Task: estimate the DFT (r2SCAN) result for an O atom (bonded to 2 In and 2 Zn; 2.37 Å from the defect) at an O vacancy holding one H (charge -1; as H on metal; the missing O was bonded to 1 In and 3 Zn; nearest metals Zn at 1.7 Å, In at 2.0 Å, Zn at 2.3 Å, Zn at 3.1 Å and Zn at 3.2 Å) in InGaZnO₄ in a low-density amorphous state at 4.75 g/cm³ (remark: not checked against measurements; a learned potential made the glass; it may ionize in a larger cell; metals trap two of the electrons, and in HSE06 such forms are almost never as stable as charge +1; without the cell's charged background, about 0.2 eV higher per unit of positive charge; with the core hole its sign may differ).
Answer: ΔEB(O 1s, initial state) with respect to the pristine-film O average 0.14 eV and change in the atom's initial-state O 1s binding energy on introducing the defect 0.35 eV

Task: estimate the hybrid DFT (HSE06) result for an O vacancy occupied by a single H atom in amorphous In-Ga-Zn-O (In:Ga:Zn = 1:4:1) (mean over 3 sites with 1 In + 2 Ga around the site) (remark: a learned potential made the glass; not checked against measurements).
Answer: lowest barrier for a single H hop between metal atoms, charge state +1 2.17 eV

Q: What does ωB97M-V without VV10//ωB97X-D3(BJ) give for gaseous n-C5H12 (name: pentane)?
A: The net dipole moment is 0.09 D and the mean electronic polarisability at zero frequency is 9.89 Å³.

Task: estimate the scalar-relativistic r²SCAN result for an isolated pair of neutral S and Cl atoms (lowest electronic state found).
Answer: E(HOMO) at a distance of 0.15 Å -3.78 eV, E(HOMO) at a distance of 0.2 Å -2.49 eV, E(HOMO) at a distance of 0.25 Å -2.31 eV, E(HOMO) at a distance of 0.3 Å -2.22 eV, E(HOMO) at a distance of 0.35 Å -7.07 eV and E(HOMO) at a distance of 0.4 Å -7.98 eV